1. scandium zirconium tantalum nitride (ScZr6TaN8) (space group #225): GGA-PBEsol elastic shear modulus 163 GPa, E-modulus 407 GPa
2. Na2NiRh3Si4 (space group Pmm2): r2SCAN+rVV10 volume per atom 15.8 Å³/atom
3. magnesium indium telluride (Mg29In2Te32) (space group #111), silver in an interstitial position (Ag_i): r2SCAN+rVV10 excess volume of the cell with one added Ag atom over the pristine cell 24.9 Å³, change in total magnetic moment of the cell on adding one Ag atom 0.73 μ_B
4. AsCu12S16Sb3 (space group #38): r2SCAN+rVV10 formation energy -0.30 eV/atom